DFT results

DFT (r2SCAN) run on monoclinic CoMnS4 (P21/c) finished: μ_0M_s = 0.25 T, P(EF) = 67 %
r2SCAN+rVV10 run on orthorhombic AsY2 (Cmcm) finished: Y 4d orbital occupancy per atom = 2.1, Y 4d-band center vs. EF (occupied states) = -1.87 eV, As 4s orbital occupancy per atom = 1.5, As 4s-band center vs. EF (occupied states) = -11.27 eV, As 4p orbital occupancy per atom = 3.9, As 4p-band center vs. EF (occupied states) = -3.34 eV